Simulation summary

r2SCAN+rVV10 gives a 5-layer stack of BN in Ab Ca Ab Ba Ab stacking (sites lettered from the bottom, anions in capitals) (remark: not checked against measurements) a valence band edge vs. the vacuum level above the top surface (at 0.95 of the way along Γ→K) of -6.015 eV, a contribution of layer 1 from the bottom to the valence band maximum of 14 %, a contribution of layer 2 from the bottom to the valence band maximum of 78 %, a contribution of layer 3 from the bottom to the valence band maximum of 7 %, a contribution of layer 4 from the bottom to the valence band maximum of 1 % and a contribution of layer 5 from the bottom to the valence band maximum of 0.00 %.

DFT (LDA) gives a 5-layer stack of MoS2 in AbA BcB CaC BcB AbA stacking (stacking sequence read from the bottom up, capital letters denote anions) (remark: not checked against measurements) an E_v vs. top-surface vacuum level of -5.299 eV and a conduction band minimum relative to the top vacuum level of -4.501 eV.